{"formula": "clean GaAs(110) surface", "case": "reaction Mg (adatom) + Ga (top layer) → Mg (top layer) + Ga (adatom) (an adatom's exchange into the top layer), A = 1.35 nm² per surface cell", "xc": "r2SCAN+rVV10", "remark": "not checked against measurements", "reaction energy (ΔE_rxn) [eV]": 0.24, "E_rxn to the product, at the best site located [eV]": -0.40}
{"formula": "chlorinated rutile TiO2(110), with 2.6 terminal Cl and 2.6 bridging Cl per nm²", "case": "etch step *TiCl2 + HCl(g) → *TiCl2-Cl + H (on 1 O) (HCl splitting its H-Cl bond), at a site where one Ti atom starts bonded to O at 1.83, O at 1.84, O at 1.96, O at 2.01, Cl at 2.47, Cl at 2.50 Å, 1.15 nm² cell", "xc": "RPBE//r2SCAN+rVV10", "remark": "not checked against measurements; includes the strain of a crowded layer; other bonds change too; sensitive to the slab's thickness; the product isn't quite the equation's", "reaction energy from the separated reactants to the product [eV]": 0.76}
{"formula": "cyclo[C(CH)CH(O)CHCCCH]_ad → CHCCHCCCHCHO_ad on the (101̄1) surface of Ru", "xc": "RPBE//rev-vdW-DF2", "remark": "not checked against measurements", "Δ_rE for separately adsorbed species [eV]": -0.74}
{"formula": "reaction Al(CH3CH(CH2)CH3)2I* → Al(CH3CH(CH2)CH3)I* + CH3CH(CH2)CH3* on Al-terminated θ-CuAl2(001)", "xc": "RPBE//rev-vdW-DF2", "remark": "this method puts whole depositions too far uphill", "Δ_rE for separately adsorbed species [eV]": -0.46}
{"formula": "PH₃_ads → PH₂_ads + H_ads on aluminum-terminated RuAl(100)", "xc": "optB88-vdW//rev-vdW-DF2", "remark": "not checked against measurements", "Δ_rE for separately adsorbed species [eV]": -0.67}
{"formula": "TiN(111) ending in a complete oxygen layer at the would-be nitrogen sites, with every third O atom bonded to H", "case": "reaction O-H* + Hf(NO3)4 → O-Hf(NO3)3* + HNO3, A = 0.93 nm² per cell", "xc": "RPBE//r2SCAN+rVV10", "remark": "not checked against measurements; the gaseous product is hardly bound there", "adsorbed-product state energy with respect to the isolated reactants [eV]": 1.60}
{"formula": "dissociation of adsorbed CCHCH(O)CHC into adsorbed CCHCHCHC and O on Ir(111)", "xc": "rev-vdW-DF2", "remark": "not checked against measurements", "Δ_rE for separately adsorbed species [eV]": -0.71}
{"formula": "the reaction Al(N(CH3)2)(CH3)2* → Al(CH3)2* + N(CH3)2* on Mo(321)", "xc": "optB88-vdW//rev-vdW-DF2", "remark": "this method puts whole depositions too far uphill", "Δ_rE for separately adsorbed species [eV]": -0.59}
{"formula": "the reaction Mo(NH3)Cl5* → MoCl5* + NH3* on Mo/N-terminated β-Mo2N(001)", "xc": "optB88-vdW//rev-vdW-DF2", "remark": "this method puts whole depositions too far uphill; the program warned about an electronic state", "Δ_rE for separately adsorbed species [eV]": -1.79}
{"formula": "fragmentation of the cyclic adsorbate C(CH₃)(SiCl₃)CHCHCHCH into methyl-Cp and SiCl₃ adspecies on the silicon-terminated (011) facet of PtSi in the b < a < c setting", "xc": "r2SCAN+rVV10//rev-vdW-DF2", "remark": "not checked against measurements", "Δ_rE for separately adsorbed species [eV]": -0.66}
{"formula": "PF₂(a) → PF(a) + F(a) on the Si-terminated (112) face of the tetragonal polymorph of MoSi₂", "xc": "rev-vdW-DF2", "remark": "not checked against measurements", "Δ_rE for separately adsorbed species [eV]": -1.44}
{"formula": "bare C54-TiSi2(001)", "case": "reaction MoO2Cl2 → MoOCl* + O* + Cl* (in which further bonds part too), 1.57 nm² cell", "xc": "optB88-vdW//r2SCAN+rVV10", "remark": "not checked against measurements; other bonds change too; the slab has a lower form", "reaction energy with the products still adsorbed and the surface annealed, referenced to the separated reactants [eV]": -5.75}
{"formula": "otherwise H-covered 4H-SiC(0001) with bilayer steps", "case": "reaction SiH2(g) → SiH2* (addition to dangling bonds; the Si atom bridges the two sites) at an atom of a step's edge and the lower terrace's nearest (bare C and bare Si), 2.62 nm² cell", "xc": "r2SCAN+rVV10", "remark": "not checked against measurements; a structure isn't fully relaxed", "reaction energy relative to the separated reactants [eV]": -5.32}
{"formula": "the reaction Rh(chd)* + O* → Rh* + cyclo[CH(O)CH2CH2CHCHCH]* on Rh(111)", "case": "chd: 1,3-cyclohexadiene", "xc": "RPBE//rev-vdW-DF2", "remark": "this method puts whole depositions too far uphill", "Δ_rE for separately adsorbed species [eV]": 1.24}
{"formula": "alpha-cristobalite SiO₂ (101) surface, single silanol coverage 4.9 /nm²", "case": "reaction O-HfCl3* + O → O-HfOCl2* + Cl (ligand's substitution by a radical; following O-H* + HfCl4 → O-HfCl3* + HCl; the grafted Hf is bonded to one O and one OH of the surface), A = 1.63 nm² per surface cell", "xc": "ωB97M-V//r2SCAN+rVV10", "remark": "not checked against measurements", "energy change on going from the separated reactants to the separated products [eV]": 0.37}
{"formula": "reaction N2* → 2 N* on Ru/Si-terminated CsCl-type RuSi(110)", "xc": "optB88-vdW//rev-vdW-DF2", "remark": "not checked against measurements", "Δ_rE for separately adsorbed species [eV]": 0.34}
{"formula": "ring scission of cyclo[CCHCHCHCH]* giving the open chain CHCHCHCCH* on Si-terminated NiSi₂(111)", "xc": "RPBE//rev-vdW-DF2", "remark": "not checked against measurements", "Δ_rE for separately adsorbed species [eV]": 0.85}
{"formula": "bare Cu(111) surface", "case": "reaction RuO4 → RuO3* + O* at a full inhibitor layer of 1-hexyne (bound by BuCCH → C6H9* + ½ H2; 6.1 per nm²), A = 1.48 nm² per cell", "xc": "rev-vdW-DF2//r2SCAN+rVV10", "remark": "not checked against measurements; the inhibitors move aside, over an unknown barrier", "adsorbed-product state energy with respect to the isolated reactants [eV]": -1.11}
{"formula": "H-covered Ge(111)", "case": "reaction SiH2(g) + H* → SiH3* (insertion in a surface bond) at a surface Ge atom, 1.25 nm² cell", "xc": "r2SCAN+rVV10", "remark": "not checked against measurements; a structure isn't fully relaxed", "reaction energy relative to the separated reactants [eV]": -3.11}
{"formula": "amorphous Al₂O₃ with 7.2 OH/nm²", "case": "reaction [C6H6N]* + Mo(MeCp)(CO)2(NO) → [C6H6N]Mo(MeCp)(CO)(NO)* + CO (Mo(MeCp)(CO)2(NO) = dicarbonyl(methylcyclopentadienyl)(nitrosyl)molybdenum) at a full inhibitor layer of aniline (bound by aniline + OH* → C6H6N* + H2O; 4.5 per nm²), less one molecule per cell,, A = 1.11 nm² per cell", "xc": "ωB97M-V//r2SCAN+rVV10", "remark": "not checked against measurements; one patch of a glass that a learned potential made; the slab has a lower form", "adsorbed-product state energy with respect to the isolated reactants [eV]": -0.13, "ΔE_r for non-interacting reactants going to non-interacting products [eV]": -0.01}
{"formula": "hydroxylated monoclinic ZrO₂ (1̄11) surface with a bridging OH density of 4.5 nm⁻²", "case": "reaction O-H* + MoCl5 → O-MoCl4* + HCl at a full inhibitor layer of (dimethylamino)trimethylsilane (bound by SiMe3(NMe2) + H* → SiC3H9* + C2H7N; 3.0 per nm²), less one molecule per cell,, A = 1.33 nm² per cell", "xc": "optB88-vdW//r2SCAN+rVV10", "remark": "not checked against measurements", "adsorbed-product state energy with respect to the isolated reactants [eV]": -1.95, "ΔE_r for non-interacting reactants going to non-interacting products [eV]": -2.09}
{"formula": "splitting of CH₂OH* into CH₂* + OH* on the mixed nickel/silicon-terminated NiSi(111) surface", "xc": "RPBE//rev-vdW-DF2", "remark": "not checked against measurements", "Δ_rE for separately adsorbed species [eV]": -1.60}
{"formula": "CH₃Br_ads → CH₃_ads + Br_ads on aluminum-terminated Al₃Ti(110)", "xc": "RPBE//rev-vdW-DF2", "remark": "not checked against measurements", "Δ_rE for separately adsorbed species [eV]": -1.34}
{"formula": "Si(100) (2×1) reconstructed surface with every dimer atom capped by one H", "case": "reaction Si-H* + BuSH → Si-SBu* + H2 (BuSH = butanethiol), A = 1.18 nm² per cell", "xc": "HSE06-D3(BJ)//r2SCAN+rVV10", "remark": "not checked against measurements", "adsorbed-product state energy with respect to the isolated reactants [eV]": -0.84, "ΔE_r for non-interacting reactants going to non-interacting products [eV]": -0.82}
{"formula": "the reaction N2H4* + F* → NH2NH* + HF* on W(110)", "xc": "r2SCAN+rVV10//rev-vdW-DF2", "remark": "not checked against measurements", "Δ_rE for separately adsorbed species [eV]": 0.33}
{"formula": "the reaction Ta(CH3)2Cl* → Ta(CH3)Cl* + CH3* on Si-terminated TaSi2(10-12)", "xc": "RPBE//rev-vdW-DF2", "remark": "this method puts whole depositions too far uphill; the surface itself rearranges", "Δ_rE for separately adsorbed species [eV]": -0.69}
{"formula": "β-Si₃N₄(0001) with 6.0 × 10¹⁴ cm⁻² OH and 6.0 × 10¹⁴ cm⁻² NH", "case": "reaction O-H* + Mo(NtBu)2(NMe2)2 → O-Mo(NtBu)(NHtBu)(NMe2)2* (Mo(NtBu)2(NMe2)2 = bis(tert-butylimido)bis(dimethylamido)molybdenum), A = 1.50 nm² per cell", "xc": "ωB97M-V//r2SCAN+rVV10", "remark": "not checked against measurements; the slab has a lower form", "adsorbed-product state energy with respect to the isolated reactants [eV]": -1.25}
{"formula": "SiF₃I* → SiF₃* + I* step on the Si-terminated IrSi(011) slab (axes b < a < c)", "xc": "RPBE//rev-vdW-DF2", "remark": "not checked against measurements", "Δ_rE for separately adsorbed species [eV]": -1.47}
{"formula": "H/Si(110) surface, H-covered everywhere but the reaction site", "case": "reaction GeH2(g) → GeH2* (addition to dangling bonds; the Ge atom bridges the two sites) at two bonded surface atoms (bare Ge and bare Ge), A = 1.25 nm² per surface cell", "xc": "HSE06-D3(BJ)//r2SCAN+rVV10 with a CCSD(T) cluster correction", "remark": "not checked against measurements", "reaction energy relative to the separated reactants [eV]": -2.30}
{"formula": "Cu2O(100) with 5.6 bridging OH per nm² (a model of copper's native oxide)", "case": "reaction C2H5O* + H2 → EtOH + H* at a full inhibitor layer of ethanol (bound by EtOH + OH* → C2H5O* + H2O; 5.6 per nm²), 1.43 nm² cell", "xc": "r2SCAN+rVV10", "remark": "this method missed its lab check on layers' densities and losses; the gaseous product is hardly bound there", "adsorbed-product state energy with respect to the isolated reactants [eV]": 0.70}
{"formula": "amorphous HfO2 with 6.7 OH per nm²", "case": "reaction Hf(NMe2)4 → HfC8H24N4(H)* (in which the surface's O-H bond parts, with what it took from the surface in brackets; Hf(NMe2)4 = tetrakis(dimethylamido)hafnium) at a full inhibitor layer of pyrrole (bound by pyrrole + OH* → C4H4N* + H2O; 3.3 per nm²), 1.19 nm² cell", "xc": "rev-vdW-DF2//r2SCAN+rVV10", "remark": "not checked against measurements; one patch of a glass that a learned potential made", "adsorbed-product state energy with respect to the isolated reactants [eV]": -1.52}
{"formula": "CH₂NH* → CH₂N* + H* on Si-terminated HfSi(210) (b < c < a)", "xc": "rev-vdW-DF2", "remark": "not checked against measurements", "Δ_rE for separately adsorbed species [eV]": -0.21}